Simulation summary

Q: What does PBEsol give for monoclinic ordered Cu<sub>2</sub>Sn<sub>0.5</sub>Ge<sub>0.5</sub>S<sub>3</sub> in Cm?
A: The transverse speed of sound in a polycrystal is 2.593 km/s and the elastic Debye temperature is 325.9 K.

Task: estimate the WC result for tetragonal NbVF<sub>6</sub> in I4/mmm (remark: doubtful: it includes the strain energy of another functional's geometry).
Answer: formation energy -2.90 eV per atom

Q: What does LDA give for rhombohedral PbSi<sub>3</sub>Ge<sub>4</sub> in R3m?
A: The density of states within about 0.2 eV of the Fermi level is 0.133 states/eV per atom.

Q: What does r2SCAN give for tetragonal InSc in P4/mmm?
A: The formation energy is -0.54 eV per atom.

Q: What does HSE06 give for cubic RbVN<sub>2</sub> in Fd-3m?
A: The theoretical band gap is 1.32 eV.

Task: estimate the r2SCAN result for orthorhombic K<sub>2</sub>TeS<sub>2</sub> in Cmc2<sub>1</sub>.
Answer: formation energy -0.99 eV per atom

Q: What does DD-r2SCANH give for monoclinic ordered Cs<sub>2</sub>Te<sub>0.5</sub>Se<sub>0.5</sub>S<sub>2</sub> in Cm?
A: The theoretical band gap is 2.95 eV.

Q: What does PET-OMat-S (machine-learned potential) give for orthorhombic Ti<sub>3</sub>MoCo<sub>2</sub> in Fmm2 (remark: without LO-TO splitting)?
A: The highest zone-center phonon is 302 cm⁻¹.